Computed values

Compound, Symmetry, Theory, Remark, Result
Ca₂YS₃, "P3̄m1, #164", WC, -, calculated band gap 0.00 eV
ordered AuHgScTe₀.₅S₂.₅, "P1, #1", vdW-DF-cx, doubtful: it includes the strain energy of another functional's geometry, formation energy -0.77 eV/atom
H4NI, P4/nmm, PBEsol+D3(BJ), -, volume 12.5 Å³/atom
Al₃BAs₄, "Amm2, #38", r²SCAN, -, volume 20.6 Å³/atom